| formula | symmetry | method | remark | result |
|---|---|---|---|---|
| cubic Ba2BiInO6 | Fm-3m, #225 | HSE06 + SOC | - | undoped thermopower S at 600 K with relaxation time inversely proportional to the DOS -681 μV K⁻¹; undoped thermopower S at 900 K with relaxation time inversely proportional to the DOS -428 μV K⁻¹ |
| orthorhombic NaCdSb | Pnma, #62 | r²SCAN + SOC | The undoped crystal's own electrons and holes change the coefficient by 10 μV/K or more up to 10¹⁸ per cm³ at 300 K, up to 10¹⁹ at 600 K and up to 10²⁰ at 900 K, and the second set's often at heavier doping and lower temperature too. Those values, of which some even have their sign reversed, hang on the gap, and on giving electrons and holes the same relaxation time. r2SCAN usually makes a gap too narrow. HSE06 gives these bands a gap of 0.43 eV | undoped thermopower S at 300 K with relaxation time inversely proportional to the DOS -305 μV K⁻¹; undoped thermopower S at 600 K with relaxation time inversely proportional to the DOS -225 μV K⁻¹; undoped thermopower S at 900 K with relaxation time inversely proportional to the DOS -171 μV K⁻¹ |
| tetragonal Ca4BiSbO | I4mm, #107 | r²SCAN + SOC | The undoped crystal's own electrons and holes change the coefficient by 10 μV/K or more up to 10¹⁸ per cm³ at 900 K, and the second set's often at heavier doping and lower temperature too. Those values hang on the gap, and on giving electrons and holes the same relaxation time. r2SCAN usually makes a gap too narrow. HSE06 gives these bands a gap of 1.09 eV | undoped thermopower S at 600 K with relaxation time inversely proportional to the DOS -231 μV K⁻¹; undoped thermopower S at 900 K with relaxation time inversely proportional to the DOS -187 μV K⁻¹ |
| monoclinic Ba2ZnSbN | P21/m, #11 | HSE06 + SOC | - | undoped thermopower S at 600 K with relaxation time inversely proportional to the DOS 724 μV K⁻¹; undoped thermopower S at 900 K with relaxation time inversely proportional to the DOS 506 μV K⁻¹ |
| monoclinic Bi4Se5S | C2/m, #12 | r²SCAN + SOC | The undoped crystal's own electrons and holes change the coefficient by 10 μV/K or more up to 10²⁰ per cm³ at 300 K, up to 10²¹ at 600 K and up to 10²¹ at 900 K, and the second set's often at heavier doping and lower temperature too. Those values, of which some even have their sign reversed, hang on the overlap, and on giving electrons and holes the same relaxation time. r2SCAN can close a real gap. HSE06 gives these bands a gap of 0.07 eV | undoped thermopower S at 300 K with relaxation time inversely proportional to the DOS -64 μV K⁻¹; undoped thermopower S at 600 K with relaxation time inversely proportional to the DOS -75 μV K⁻¹; undoped thermopower S at 900 K with relaxation time inversely proportional to the DOS -82 μV K⁻¹ |
| MgHgSe2 | Cm | r²SCAN + SOC | The undoped crystal's own electrons and holes change the coefficient by 10 μV/K or more up to 10¹⁸ per cm³ at 900 K, and the second set's often at heavier doping and lower temperature too. Those values hang on the gap, and on giving electrons and holes the same relaxation time. r2SCAN usually makes a gap too narrow. HSE06 gives these bands a gap of 1.43 eV | undoped thermopower S at 600 K with relaxation time inversely proportional to the DOS -835 μV K⁻¹; undoped thermopower S at 900 K with relaxation time inversely proportional to the DOS -549 μV K⁻¹ |
| trigonal SrMg2BiSb | P3m1, #156 | HSE06 + SOC | - | undoped thermopower S at 600 K with relaxation time inversely proportional to the DOS 489 μV K⁻¹; undoped thermopower S at 900 K with relaxation time inversely proportional to the DOS 288 μV K⁻¹ |
| rock-salt BaTe | Fm-3m | r²SCAN + SOC | - | undoped thermopower S at 900 K with relaxation time inversely proportional to the DOS -397 μV K⁻¹ |
| orthorhombic TiAsTe | Immm, #71 | r²SCAN + SOC | The undoped crystal's own electrons and holes change the coefficient by 10 μV/K or more up to 10²¹ per cm³ at 300 K, up to 10²¹ at 600 K and up to 10²¹ at 900 K, and the second set's often at heavier doping and lower temperature too. Those values, of which some even have their sign reversed, hang on the overlap, and on giving electrons and holes the same relaxation time. r2SCAN can close a real gap. HSE06 gives these bands no gap | undoped thermopower S at 300 K with relaxation time inversely proportional to the DOS -4 μV K⁻¹; undoped thermopower S at 600 K with relaxation time inversely proportional to the DOS -14 μV K⁻¹; undoped thermopower S at 900 K with relaxation time inversely proportional to the DOS -25 μV K⁻¹ |
| NbFeSb | F-43m | r²SCAN + SOC | The undoped crystal's own electrons and holes change the coefficient by 10 μV/K or more up to 10¹⁸ per cm³ at 600 K and up to 10¹⁹ at 900 K, and the second set's often at heavier doping and lower temperature too. Those values, of which some even have their sign reversed, hang on the gap, and on giving electrons and holes the same relaxation time. HSE06 gives these bands a gap of 1.25 eV | undoped thermopower S at 600 K with relaxation time inversely proportional to the DOS -621 μV K⁻¹; undoped thermopower S at 900 K with relaxation time inversely proportional to the DOS -419 μV K⁻¹ |
| tetragonal Ga4GeSb2Se | I-42m, #121 | r²SCAN + SOC | The undoped crystal's own electrons and holes change the coefficient by 10 μV/K or more up to 10¹⁹ per cm³ at 600 K and up to 10¹⁹ at 900 K, and the second set's often at heavier doping and lower temperature too. Those values, of which some even have their sign reversed, hang on the gap, and on giving electrons and holes the same relaxation time. r2SCAN usually makes a gap too narrow. HSE06 gives these bands a gap of 0.58 eV | undoped thermopower S at 300 K with relaxation time inversely proportional to the DOS -348 μV K⁻¹; undoped thermopower S at 600 K with relaxation time inversely proportional to the DOS -182 μV K⁻¹; undoped thermopower S at 900 K with relaxation time inversely proportional to the DOS -141 μV K⁻¹ |
| orthorhombic BaMoON2 | C2221, #20 | r²SCAN + SOC | The undoped crystal's own electrons and holes change the coefficient by 10 μV/K or more up to 10¹⁸ per cm³ at 900 K, and the second set's often at heavier doping and lower temperature too. Those values hang on the gap, and on giving electrons and holes the same relaxation time. r2SCAN usually makes a gap too narrow. HSE06 gives these bands a gap of 1.85 eV | undoped thermopower S at 600 K with relaxation time inversely proportional to the DOS -842 μV K⁻¹; undoped thermopower S at 900 K with relaxation time inversely proportional to the DOS -624 μV K⁻¹ |